Within a mean-field microkinetic model on r2SCAN+rVV10//rev-vdW-DF2 (worse than guessing on published processes), the Ru(C6H6)(chd)/HCOOH thermal ALD process for Ru on Ru(0001) (doses: 10 Pa for 2 s then 100 Pa for 10 s, with 5 s purges, chd: 1,3-cyclohexadiene) (remark: this model missed its lab check; the model has no sink for the precursor's carbon, so any that stays limits growth; self-limited growth, with solid C favoured; growth that counts as self-limited may still rise with the dose) is found to have a net GPC (Ru, 400 °C) of 0.98 atoms/nm².
Within a mean-field microkinetic model on optB88-vdW//rev-vdW-DF2 (worse than guessing on published processes), thermal ALD growth of RuSi by successive exposure of Ru/Si-terminated CsCl-type RuSi(110) to RuH2(PF3)4, SiHCl3 and finally H2 (doses: 10 Pa for 2 s then 100 Pa for 10 s then 100 Pa for 10 s, with 5 s purges) (remark: this model missed its lab check; growth from the precursor alone may be false; some by-products' volatility is assumed; self-limited growth, off the film's composition, with solid RuP favoured; growth that counts as self-limited may still rise with the dose) is found to have a net GPC (Ru, 300 °C) of 7.3 atoms/nm² and a net GPC (Si, 300 °C) of 3.8 atoms/nm².